Computed values

1. InGa7Se4S4 (Pm), neutral S vacancy (site 2 of 4), 32-atom cell, from the pure elements: PET-OMat-S (machine-learned potential) (remark: doubtful: it includes the strain energy of another functional's geometry) formation enthalpy 2.62 eV
2. Mg2HfZrRh4 (P4/mmm): HSE06 mean density of states in a window of roughly ±0.4 eV centred on EF 0.193 states/eV per atom
3. Fe5Ni6Cu(010) slab (Cmmm), 15.8 Å thin film: r2SCAN magnetic moment 1.59 μB per atom
4. MgIr4Zn2Ga (P4/mmm): r2SCAN+SOC mean density of states in a window of roughly ±0.4 eV centred on EF 0.561 states/eV per atom
5. RbMgSbBr6 (P312), (11-20) surface, 3.5 Å film: PBEsol (remark: doubtful: the cell's symmetry or starting geometry may have kept it from a lower structure) IP 6.38 eV
6. HfZrSn2S8 (C2/m), V_S[0] defect (next to 1 Hf, 1 Sn and 1 Zr), 24 atoms per supercell: r2SCAN+SOC calculated HOMO-LUMO energy gap ΔEHL 0.000 eV
7. Al2PBi (I-42d), Ge substituting for P, 1 in 8: r2SCAN substitutional energy 1.84 eV
8. RhPd7 (Fm-3m), V_Pd[0] defect (next to 12 Pd), 32-site supercell, μ_Rh at the Rh-rich limit: MACE-MPA-0 (machine-learned potential) formation enthalpy 1.15 eV
9. Cu3AgMo2Te8 (F222): SevenNet-0 (machine-learned potential) (remark: doubtful: it includes the strain energy of another functional's geometry) energy of mixing ΔE_mix (reference states: Cu2MoTe4 and Ag2MoTe4, both in space group P-42m) -2.955 meV per atom
10. ZnAl2SeTe3 (P1): r2SCAN+D4 ε(0) 9.4
11. SrMgAu(010) slab (Pnma), 4.5 Å thin film: PBEsol surface energy σ 0.65 J/m^2
12. LaYCu2O4 (P-3m1): HSE06 calculated largest Eg near the Fermi energy 3.893 eV, calculated HOMO-LUMO energy gap ΔEHL 3.893 eV
13. Nb6CN5 (P-6m2), P_N defect (site 2 of 3), 1 out of 20: HSEsol mean density of states in a window of roughly ±0.4 eV centred on EF 0.214 states/eV per atom
14. antifluorite magnesium germanide (Fm-3m), S_Ge defect, 25% S-doped: LDA calculated HOMO-LUMO energy gap ΔEHL 0.000 eV
15. ZnCdO4 (P21/c): PBEsol ΔEf -0.69 eV per atom
16. Cu2ZnGeTeSe3 (P1): HSE03 calculated E_gap 0.79 eV
17. Cs2BaCd2Se4 (C2/m), Sb_Se defect (3-fold site), 1 out of 12: PBEsol total spin magnetic moment of the cell 1 Bohr magnetons, largest single-site spin moment (m_max) 0.312 Bohr magnetons
18. AgAu7CuSn2 (Cm): r2SCAN V/N 18.7 Å³/atom
19. Mg6Ir2Ag (P-3m1): PBEsol mean density of states in a window of roughly ±0.2 eV centred on EF 0.427 states/eV per atom
20. Sc3NiZn2 (C2/m), Fe_Ni defect, 1 out of 4: r2SCAN+rVV10 substitutional energy 1.20 eV
21. Hf3Zr2S9Se (P3m1), Cl substituting for S (site 7 of 9), 1 in 27: rVV10 calculated HOMO-LUMO energy gap ΔEHL 0.000 eV
22. Sc2CrF8(110) slab (C2/m), 15.3 Å thin film: HISS magnetic moment 0.36 μB per atom
23. Al3Ga3S6Te2Se (Cm): r2SCAN V/N 24.3 Å³/atom
24. RhPd2In4 (I4/mmm), C_i[0] defect, 28-atom cell, μi = μi(pure element): MS1 (remark: doubtful: it includes the strain energy of another functional's geometry) formation enthalpy 4.29 eV
25. Sn3PtS7Te (R3m), Cr_Pt defect, 1 out of 4: r2SCAN+rVV10 substitutional energy -1.08 eV
26. TaFe4Al3 (P4/mmm), (110) surface, 6.2 Å film: HSE06 mean density of states in a window of roughly ±0.2 eV centred on EF 0.230 states/eV per atom, electron spin polarization in an energy window around EF 27.33 %, largest single-site spin moment (m_max) 2.936 Bohr magnetons
27. SrCoSeO6 (P312): PBEsol magnetic moment 0.11 μB per atom
28. Ba2Cu2S3O (Fmmm): SevenNet-0 (machine-learned potential) ΔEf -1.14 eV per atom
29. Ba4NiO6 (R-3c): HSE06 calculated largest Eg near the Fermi energy 2.573 eV, calculated HOMO-LUMO energy gap ΔEHL 2.573 eV
30. Nb3MoRu2, (010) film, about 13 Å thick ({110} on the underlying cubic axes): BLYP mean density of states in a window of roughly ±0.2 eV centred on EF 0.824 states/eV per atom
31. Cd7ZnSe5Te3 (P3m1), Br substituting for Se (site 3 of 5), 1 in 15: HSE06 calculated HOMO-LUMO energy gap ΔEHL 0.000 eV
32. W2RuCuAl4 (Pmm2), Si_Al defect (next to 6 Al, 2 Cu and 4 W), 1 out of 16: HISS (remark: doubtful: the cells may differ in a second way, such as a distortion that only some of them made, so their differences needn't come from the stated change) mean density of states in a window of roughly ±0.4 eV centred on EF 0.269 states/eV per atom